First-principles data

Q: What does r2SCAN+rVV10 give for the strontium calcium indium nitride Sr₂CaInN [P4/mmm]?
A: The colour CIELAB (L*) is 59, the colour CIELAB (a*) is 0.00, the colour CIELAB (b*) is -2 and the colour CIELAB (C*) is 2.

Q: What does r2SCAN give for Ti₃CrIr₂ intermetallic [Cmmm]?
A: The colour CIELAB (L*) is 83, the colour CIELAB (a*) is -2, the colour CIELAB (b*) is 5 and the colour CIELAB (C*) is 6.

Q: What does r2SCAN give for Y2MgIr2 [C2/c]?
A: The colour CIELAB (L*) is 75, the colour CIELAB (a*) is 2, the colour CIELAB (b*) is 0.00 and the colour CIELAB (C*) is 2.

Q: What does r2SCAN give for L10 PtZn?
A: The colour CIELAB (L*) is 80, the colour CIELAB (a*) is 1, the colour CIELAB (b*) is 8 and the colour CIELAB (C*) is 8.

Q: What does r2SCAN give for La₂Ru₂Zn intermetallic [C2/c]?
A: The colour CIELAB (L*) is 78, the colour CIELAB (a*) is 0.00, the colour CIELAB (b*) is -1 and the colour CIELAB (C*) is 1.

Task: estimate the r2SCAN result for Eu2In [Pnma].
Answer: colour CIELAB (L*) 75, colour CIELAB (a*) 0.00, colour CIELAB (b*) 4 and colour CIELAB (C*) 4

Task: estimate the r2SCAN result for the strontium rhodium silicide Sr₂RhSi [Amm2].
Answer: colour CIELAB (L*) 76, colour CIELAB (a*) 2, colour CIELAB (b*) -3 and colour CIELAB (C*) 3

Task: estimate the r2SCAN result for LaY₂Ga intermetallic [P4/mmm].
Answer: colour CIELAB (L*) 79, colour CIELAB (a*) 1, colour CIELAB (b*) -5 and colour CIELAB (C*) 5

Task: estimate the r2SCAN result for Ni5Cu2Sb [I4/mmm].
Answer: colour CIELAB (L*) 83, colour CIELAB (a*) 0.00, colour CIELAB (b*) 8 and colour CIELAB (C*) 8

Task: estimate the r2SCAN result for ScPt intermetallic [Cmcm].
Answer: colour CIELAB (L*) 77, colour CIELAB (a*) 2, colour CIELAB (b*) 0.00 and colour CIELAB (C*) 2

Task: estimate the r2SCAN result for Pd₃Cu₂Zn intermetallic [P4/mmm].
Answer: colour CIELAB (L*) 83, colour CIELAB (a*) 0.00, colour CIELAB (b*) 6 and colour CIELAB (C*) 6

Q: What does r2SCAN give for HfZrCo2 [P4/mmm]?
A: The colour CIELAB (L*) is 72, the colour CIELAB (a*) is 2, the colour CIELAB (b*) is -5 and the colour CIELAB (C*) is 6.